Simulation summary

We ran the study of a defect (r2SCAN, against HSE06's band edges) on H_i in neodymium beryllium oxide (Nd2Be2O5) (C2/c) and found that its defect formation energy E_f (EF at midgap, most favorable chemical potentials) is 0.68 eV.
We ran r2SCAN+rVV10 on Hf15Ti4C16As4 (P-3m1) and found that its signed distance to the hull of all other phases (positive above) is 30 meV per atom and its DOS at the Fermi level is 0.23 per eV per atom.